Calculations on Ir on Al's site in wurtzite AlN (P63mc) (charge +1, spin 1/2, about C1 symmetry, nucleus: Ir with 4 N at 1.97 to 2.06 Å, part of the defect and with the most spin) with PBEsol on HSE06 geometries (remark: transition-metal guests' couplings missed their lab check; the orbital term is left out, and may be large; the isotropic part lacks core polarization) yield an anisotropic ¹⁹³Ir hyperfine constant b (A∥ = a + 2b) of 22.9 MHz.
With DD-PBE0 on HSE06 geometries, we obtain for an Ir-on-Ti substitution in rutile (titania) (charge 0, spin 1/2, about C2h symmetry, nucleus: Ir with 6 O at 1.96 to 2.02 Å, part of the defect and with the most spin) (remark: transition-metal guests' couplings missed their lab check; the orbital term is left out, and may be large; the isotropic part lacks core polarization) an anisotropic ¹⁹³Ir hyperfine constant b (A∥ = a + 2b) of -20.3 MHz.